DFT results

## monoclinic HfO2 [P21/c], La on Hf's site next to interstitial Li, charge +1, spin 1/2, about C1 symmetry, nucleus: O with 3 Hf at 2.03 to 2.13 Å, 2.74 Å from the atom with the most spin
r2SCAN on HSE06 geometries results
remark: the sign means little, as η is near 1
¹⁷O NQCC: 0.54 MHz

## MgO [Fm-3m], Sc on Mg's site next to a vacancy of Mg, charge +1, spin 1, about C2v symmetry, nucleus: O with 6 Mg at 2.08 to 2.14 Å, 2.94 Å from the atom with the most spin, mean of 4 alike
r2SCAN on HSE06 geometries results
remark: HSE06, which gave the structure, may spread the hole too far
¹⁷O NQCC: -0.70 MHz
N↑ − N↓ in the atom's Voronoi cell: 0.035 electrons